DFT results

Task: estimate the PBE0@PBE result for CsKGe2Br6 (Pm).
Answer: theoretical Eg 4.70 eV

Q: What does PBE+D3(BJ) give for Cs2SiSe3 (C2/m) (+1.8% shear strain between [001] and [010])?
A: The effective mass of electrons is 1.20 m_e.

Q: What does GGA-PBEsol give for chalcopyrite CuInSe2 (uniaxial ε_[110] = +2.4%, ε⊥ = 0)?
A: The theoretical Eg is 0.00 eV.
In experiments on unstrained CuInSe2 (chalcopyrite, I-42d), the band gap is 1.0 eV (direct).

Task: estimate the PBE+D3 result for Ga2AlB3As6 (P3m1).
Answer: average DOS within approximately ±0.4 eV of the Fermi level 0.400 states/eV per atom